Simulation summary

Formula & Symmetry & Case & Functional & Remark & Result \\
\hline
ZnInGaO$_4$ & R3m & titanium on the indium site, ordered host, 1×10²⁰ defects per cm³ in charge state +1, excluding free-carrier scattering & r2SCAN + T-matrix and Boltzmann transport & this method missed its lab check on dopants that give free carriers; the defect's scattering is probably a little low; the change in the bonds probably reaches beyond the atoms calculated; the real, disordered material conducts heat much less well & κ$_L$ (⊥ c, 300 K) 24.1 W/(m·K); lattice contribution to the thermal conductivity in the c direction at 300 K 18.3 W/(m·K) \\
(101) surface of α-cristobalite SiO$_2$ with a single-silanol density of 4.9 nm⁻² & - & B atom (in C6H19BHfN3O2; bonded to 2 O, and to O of the surface) of the adsorbed product of the step B-O-H* + Hf(NMe2)4 → B-O-Hf(NMe2)3* + HNMe2 (earlier: BCl3 binds at O-H and loses Cl as HCl, then H2O replaces the grafted group's Cl with OH, releasing HCl (twice)), adsorption density 0.61 nm⁻² & r2SCAN on r2SCAN+rVV10 geometries & the product may have lower forms & ground-state partial charge on B from Bader analysis 2.37 e \\
clean (0001) surface of ruthenium in comparison with amorphous SiO$_2$ bearing 4.1 OH per square nanometer & - & initial uptake of (2,4-dimethylpentadienyl)(ethylcyclopentadienyl)ruthenium after the inhibitor aniline (100 Pa; a layer with a one-molecule gap in each cell wherever it stays), partial pressure of the precursor: 10 Pa & transition-state theory on rev-vdW-DF2//r2SCAN+rVV10 (no better than guessing on published processes) & this method missed its lab check on sticking probabilities; first steps on ideal surfaces, not a film's selectivity; one patch of a glass that a learned potential made; the slab has a lower form; this approach missed its lab check on selectivity; uptake on Ru(0001) may be too high; uptake on SiO2 is rough & lg of the substrate-to-substrate uptake rate ratio, Ru(0001) divided by SiO$_2$, T = 250 °C 8.1; lg of the substrate-to-substrate uptake rate ratio, Ru(0001) divided by SiO$_2$, T = 350 °C 6.6 \\
Si(111), with one H on each top Si atom & - & surface Si atom (bonded to 3 Si, and to Hf of the adsorbate; 0.1 Å above the adsorbate-free surface's top heavy atom) beside the adsorbed product of the step Si-H* + HfCl4 → Si-HfCl3* + HCl, coverage 0.87 per nm² & r2SCAN ΔSCF on r2SCAN+rVV10 geometries & its lab check passed, but had no case like this; the product may have lower forms & Si 2p3/2 core-electron binding energy (CEBE) from the adsorbate-free substrate's vacuum level on a scale anchored to one measured line 103.75 eV; Si 2p3/2 core-level shift with respect to the substrate line -0.24 eV; initial-state contribution to the Si 2p3/2 core-level shift relative to the substrate peak -0.28 eV; ΔBE_final(Si 2p3/2) vs. substrate peak 0.04 eV \\
gaseous HfF & - & name: hafnium monofluoride & binary-encounter-Bethe (BEB) theory on Hartree-Fock orbitals with an ωB97M-V threshold & not checked against measurements; its ionization threshold is unsure; Hartree-Fock's electronic state may differ from DFT's & total electron-impact ionization cross section at 8 eV 0.276 Å²; total electron-impact ionization cross section at 10 eV 1.36 Å²; total electron-impact ionization cross section at 12 eV 2.30 Å²; total electron-impact ionization cross section at 15 eV 3.35 Å²; total electron-impact ionization cross section at 20 eV 4.54 Å²; total electron-impact ionization cross section at 30 eV 5.85 Å² \\
bond cleavage in adsorbed SiCl$_2$OH yielding SiClOH* + Cl* on the Mo/Si termination of tetragonal MoSi$_2$(110) & - & - & rev-vdW-DF2 & this method missed its lab check; the saddle is mainly another motion than the bond's breaking & reaction barrier measured from the adsorbed reactant 0.06 eV \\
the reaction Ru(chd)(CO)3* → Ru(cyclo[CH2CHCHCHCHCH])(CO)3* + H* on Ru(0001) precovered with 7.5 O per nm² & - & 1.59 nm² cell, chd: 1,3-cyclohexadiene & harmonic transition-state theory on RPBE//rev-vdW-DF2 & may be too fast, as any rise to the separated fragments isn't counted & log10 of the forward rate constant in s⁻¹ at 200 °C -1.5; log10 of the forward rate constant in s⁻¹ at 300 °C 1.3; log10 of the forward rate constant in s⁻¹ at 400 °C 3.3; log10 of the reactive sticking coefficient at 300 °C, neglecting site blocking by the layer -19.5 \\
adsorbed cyclo-C(O)CH$_2$CHCHCHCH$_2$CH$_2$CH on the (111) surface of copper & - & - & optB88-vdW//rev-vdW-DF2 & the same calculation in rev-vdW-DF2 missed its lab check & ΔE$_{form}$ with H$_2$O, CH$_4$ and H$_2$ gases as the energy reference 8.51 eV \\
gas-phase reaction MoOF4 + Si(OH)(OSiH3)3 → Mo(OSi(OSiH3)3)(OH)F4 & - & second reactant: a molecular model of a lone silanol; surface modeled: silica & ωB97X-D3(BJ) & - & r_H–O (broken bond, product geometry) 3.41 Å; Mayer bond index for the cleaved H-O bond in the product 0.00; Mo-O distance in the product (new bond) 1.79 Å; Mayer bond order of the new Mo-O bond in the product 1.15; H-O distance in the product (new bond) 0.97 Å; Mayer bond order of the new H-O bond in the product 0.93 \\
amorphous In-Ga-Zn oxide (In:Ga:Zn = 1:4:1) & - & Ga atom (bonded to 6 O; 3.86 Å from the defect) at interstitial H (charge -1; as a hydroxyl; nearest metals Ga at 2.4 Å, Zn at 2.5 Å, Zn at 2.5 Å, Ga at 2.8 Å and In at 3.0 Å) & r2SCAN & such values missed their lab check; a learned potential made the glass; it may ionize in a larger cell; metals trap two of the electrons, and in HSE06 such forms are almost never as stable as charge +1 & ⁷¹Ga QCC (C_Q) -7.6 MHz; quadrupolar asymmetry parameter η$_Q$ 0.67 \\
fluorine-doped silicate glass (SiOF) with 7 at% F (Si$_{36}$F$_8$O$_{68}$ supercell) & - & one NH3 molecule, single-cell bottleneck in a ring containing 8 silicon and 8 oxygen atoms, center-to-nearest-atom distance 1.71 Å in the pristine glass, closest approach 2.15 Å between H and O & PBE0-D3(BJ) on r2SCAN+rVV10 geometries & not checked against measurements; the glass is a bond-switching model; a lower path may be missing & E$_a$ for permeation (highest transition state on the easiest route through the glass vs. the free gas) 0.57 eV; percolation barrier for diffusion through the glass, measured from the deepest site 1.14 eV \\
W-substituted orthorhombic Pca2_1 Hf$_{0.5}$Zr$_{0.5}$O$_2$ (W on 12.5% of cation sites) compensated by vacancies on 6.25% of cation sites & - & 0 GPa, Zr$_{14}$Hf$_{12}$W$_4$O$_{64}$ quasirandom supercell, single configuration & r2SCAN+rVV10 & not checked against measurements; the polar phase is strongly distorted & calculated bandgap energy (counting any defect levels) 2.9 eV \\
reaction TiCl4* → TiCl3* + Cl* on Si-terminated C54-TiSi2(111) precovered with 5.9 Cl per nm² & - & slab cell with a surface area of 1.36 nm² & harmonic transition-state theory on RPBE//rev-vdW-DF2 & the surface itself rearranges; the layer rearranges into a higher form than its reference, and a lower one may exist; may be too fast, as any rise to the separated fragments isn't counted; the reactant is unbound in this method, so this means little & log10 of the forward rate constant in s⁻¹ at 200 °C 8.2; log10 of the forward rate constant in s⁻¹ at 300 °C 9.0; log10 of the forward rate constant in s⁻¹ at 400 °C 9.6 \\
layered hexagonal (held flat) AlN with Er on 41.7% of the cation sites & - & stress-free, one quasi-random Al28Er20N48 cell & r2SCAN & not checked against measurements & a lattice parameter 3.579 Å; cell parameter c 4.591 Å \\
atomic O adsorbed on hydroxylated wurtzite ZnO(10-10), with 3.0 terminal OH, 3.0 bridging OH and 3.0 H2O per nm² & - & coverage 0.75 per nm², reacted: O2H (with OH from the surface, on Zn) & rev-vdW-DF2//r2SCAN+rVV10 & not checked against measurements; other products may be lower & reactive adsorption energy from the gas (negative if exothermic) -2.24 eV \\
hydroxylated (001) face of monoclinic-phase HfO$_2$ bearing 7.6 bridging OH groups per square nanometer & - & N atom (in C8H25HfN4; bonded to H, 2 C and Hf; donating an H bond to O) of reacted Hf(NMe2)4 (turned into C8H25HfN4 (with H from the slab, on Hf and O)), adsorption density 0.95 nm⁻² & PBEsol ΔSCF on r2SCAN+rVV10 geometries & its lab check passed, but had no case like this; other products may be lower & N 1s core-electron binding energy (CEBE) from the adsorbate-free substrate's vacuum level on a scale anchored to one measured line 404.71 eV \\